Calculated properties

When a surface Ni atom (bonded to 4 Si, and to Si of the adsorbate; level with the adsorbate-free surface's top heavy atom) beside reacted SiF2 (split into FSi (on Ni and Si) and F (on Si)) on pristine (010) facet of Pnma NiSi (smallest lattice constant b) (surface coverage 0.89 nm⁻²) is calculated with r2SCAN ΔSCF on r2SCAN+rVV10 geometries (remark: its lab check passed, but had no case like this; the thin slab distorts; the surface is metastable, as it has a lower form; its calibration, in a metal, may not carry over; other products may be lower), the Ni 2p3/2 core-level binding energy relative to E<sub>F</sub> (calibrated against one experimental peak) is 853.36 eV.
We ran RPBE ΔSCF on r2SCAN+rVV10 geometries on a surface Ni atom (bonded to 6 Al and 4 Ni, and to Hf of the adsorbate; 0.1 Å below the adsorbate-free surface's top heavy atom) beside intact adsorbed Hf(NMe2)4 on bare NiAl(110) surface (surface coverage 1.08 nm⁻²) (remark: its lab check passed, but had no case like this) and found that its Ni 2p3/2 core-level binding energy relative to E<sub>F</sub> (calibrated against one experimental peak) is 853.00 eV and its XPS chemical shift of Ni 2p3/2 from the substrate component is 0.13 eV.